Simulation summary

Crystal; Symmetry; Case; Theory; Remark; Result
orthorhombic GaB5N4P2; Amm2, orthorhombic; -; MACE-MPA-0+D3(BJ) (machine-learned potential); doubtful: it relaxed to a cell whose proportions differ from the given one's by over 8%; volume 12.0 Å³ per atom
cubic Ru2FePb; Fm-3m, cubic; -; GGA-PBEsol; -; volume 15.2 Å³ per atom
tetragonal ordered CuIn0.5Ga0.5Se2; I-4, tetragonal; +4.5% [001]/[100] shear strain; HSE; doubtful: it includes the strain energy of another functional's geometry; energy relative to the unstrained cell 5.583 meV/atom
Mg3H4O5; P-3m1; -; MACE-MPA-0+D3(BJ) (machine-learned potential); -; volume 8.3 Å³ per atom